r²SCAN predicts that the ε1-Cu3Ge (021) surface has a specific surface energy of 1.06 J m-2.